Calculated properties

Pb3CdS2Se2 (space group R3m), -0.75% biaxial strain in the (11-20) plane
functional: HSE06
atomic volume: 26.0 Å3/atom

Na2UO4 (space group Pbam)
functional: r²SCAN
longest U–neighbour distance in the first coordination sphere: 1.918 Å